DFT results

Compound, System, Theory, Remark, "−ΔE for the capture of 2 free F atoms, with q = 0 before and after capture [eV]"
"O vacancy plus 2 F near the a-SiO2/a-InGaZnO4 heterointerface, model 2", 2.3 angstroms inside the InGaZnO4 (amorphous) from interface 1, HISS, one site in one model; includes a wider rearrangement of the stack; not checked against measurements, 10.13
defect complex V_O + 2 F near the heterointerface of an amorphous Al2O3 film on amorphous InGaZnO4, 1.4 angstroms inside the Al2O3 (amorphous) from interface 2, r2SCAN, one site in one model; not checked against measurements, 11.98